CuAg2AsSe4 (I-4), Ag-site vacancy (V_Ag), Wyckoff site 2a, x = 0, y = 0, z = 0 / r²SCAN+rVV10 with HSE06 band edges / transition level above valence band (0/-1): 0.09 eV / transition level below conduction band (0/-1): 0.32 eV